{"formula": "hcp titanium", "xc": "PET-MAD-S 1.6 (machine-learned potential)", "remark": "without LO-TO splitting", "top optical phonon [cm⁻¹]": 191}
{"formula": "Ge3C", "sg": "P6_3mc, #186", "xc": "PET-OMat-S (machine-learned potential)", "remark": "without LO-TO splitting", "top optical phonon [cm⁻¹]": 594}
{"formula": "ordered Sn0.5Ge0.25Si0.25O2", "sg": "R3m, #160", "xc": "rigid-ion Morse (force field)", "remark": "without LO-TO splitting", "top optical phonon [cm⁻¹]": 1038}
{"formula": "CSi5", "sg": "I-4m2, #119", "xc": "PET-MAD-S 1.6 (machine-learned potential)", "remark": "without LO-TO splitting", "top optical phonon [cm⁻¹]": 622}